Computed values

diamond (carbon), Na$_{\mathrm{C}}$, charge -2, spin 1/2, about C3v symmetry, nucleus: C with 4 C at 1.52 to 1.54 Å, 3.63 Å from the atom with the most spin, mean of 3 alike by HSE06 => ¹³C Fermi contact term a 11.3 MHz, b(¹³C) (where A∥ = a + 2b) 1.76 MHz, integrated spin magnetization in the atom's Voronoi volume 0.012 electrons, PAW-sphere s spin population of the atom 0.002 electrons, atomic p spin population ρ$_{p}$ (PAW sphere) 0.007 electrons
3C-silicon carbide (space group F-43m), Au$_{\mathrm{Si}}$, 3C polytype, charge -1, spin 1, about C3v symmetry, nucleus: C with 3 Si at 1.83 to 1.85 Å and 1 Au at 2.14 Å, 2.14 Å from the atom with the most spin, mean of 3 alike by HSE06 (remark: the ground state is unsure) => ¹³C Fermi contact term a 19.0 MHz, b(¹³C) (where A∥ = a + 2b) 14.5 MHz, integrated spin magnetization in the atom's Voronoi volume 0.327 electrons, PAW-sphere s spin population of the atom 0.011 electrons, atomic p spin population ρ$_{p}$ (PAW sphere) 0.174 electrons